First-principles data

Hf$_2$Al$_3$C$_4$ (space group R$\bar{3}$m) by r²SCAN → net magnetic moment μ 0.00 Bohr magnetons per atom
cotunnite SrF$_2$ by HSE06 → net magnetic moment μ 0.00 Bohr magnetons per atom
A15 W$_3$Si (space group Pm$\bar{3}$n) by GGA-PBE → net magnetic moment μ 0.00 Bohr magnetons per atom
Ti$_3$Ru$_4$B$_3$ (space group P6$_3$mc) by GGA-PBEsol → net magnetic moment μ 0.00 Bohr magnetons per atom
LiMnVF$_6$ (space group P4$_2$nm) by r²SCAN+rVV10 → net magnetic moment μ 0.00 Bohr magnetons per atom
Li2NiFe2O5 (space group Cmcm) by r²SCAN+U → net magnetic moment μ 0.00 Bohr magnetons per atom
ScTa$_2$B$_6$ (space group P6/mmm) by GGA-PBE → net magnetic moment μ 0.00 Bohr magnetons per atom
MgPt$_2$Cd (space group P4/mmm) by r²SCAN → net magnetic moment μ 0.00 Bohr magnetons per atom
Li$_3$CrTcO$_5$ (space group P1) by r²SCAN+rVV10 → net magnetic moment μ 0.00 Bohr magnetons per atom
Li$_2$SrP$_4$O$_{12}$ (space group C2) by GGA-PBEsol → net magnetic moment μ 0.00 Bohr magnetons per atom
AgCuS (space group Pnma) by r²SCAN → net magnetic moment μ 0.00 Bohr magnetons per atom
Ca$_2$PdGe$_2$ (space group Immm) by r²SCAN → net magnetic moment μ 0.00 Bohr magnetons per atom
KLaTe$_4$ (space group P4/nbm) by r²SCAN+rVV10 → net magnetic moment μ 0.00 Bohr magnetons per atom
BeB$_6$C (space group C2/m) by r²SCAN → net magnetic moment μ 0.00 Bohr magnetons per atom
GaCrS$_3$ (space group Pnma) by GGA-PBE → net magnetic moment μ 0.00 Bohr magnetons per atom
BaMgTeSe (space group P6$_3$mc) by r²SCAN+rVV10 → net magnetic moment μ 0.00 Bohr magnetons per atom
TlH$_2$SI (space group Pmma) by r²SCAN+rVV10 → net magnetic moment μ 0.00 Bohr magnetons per atom
KBa$_2$GdS$_4$ (space group I$\bar{4}$2m) by GGA-PBE → net magnetic moment μ 0.88 Bohr magnetons per atom
YUO$_4$ (space group R$\bar{3}$m) by GGA-PBE → net magnetic moment μ 0.17 Bohr magnetons per atom
LuTa$_4$B$_5$ (space group Imma) by GGA-PBE → net magnetic moment μ 0.00 Bohr magnetons per atom
ScTiSi$_2$ (space group Pmn2$_1$) by r²SCAN → net magnetic moment μ 0.00 Bohr magnetons per atom
Hf$_2$CH (space group P3m1) by r²SCAN → net magnetic moment μ 0.00 Bohr magnetons per atom
VPO3 (space group P-31c) by r²SCAN+U → net magnetic moment μ 0.60 Bohr magnetons per atom
HfNb$_2$B$_4$ (space group Immm) by r²SCAN → net magnetic moment μ 0.00 Bohr magnetons per atom
ZrNb$_2$O$_6$ (space group P4$_2$/mnm) by GGA-PBE → net magnetic moment μ 0.00 Bohr magnetons per atom
Na$_2$AlCrO$_4$ (space group Pmc2$_1$) by GGA-PBE → net magnetic moment μ 0.00 Bohr magnetons per atom
Cs2Li2SnO4 (space group P-1) by r²SCAN → net magnetic moment μ 0.00 Bohr magnetons per atom
NaLiHgS$_2$ (space group P3m1) by r²SCAN → net magnetic moment μ 0.00 Bohr magnetons per atom
FeCoGaSi (space group F$\bar{4}$3m) by r²SCAN → net magnetic moment μ 0.00 Bohr magnetons per atom
La$_2$Cu$_6$Zn$_{11}$ (space group R$\bar{3}$m) by r²SCAN → net magnetic moment μ 0.00 Bohr magnetons per atom
TiCrGe (space group P$\bar{6}$2m) by r²SCAN → net magnetic moment μ 0.58 Bohr magnetons per atom
V$_6$GaSi (space group Pm$\bar{3}$) by r²SCAN → net magnetic moment μ 0.29 Bohr magnetons per atom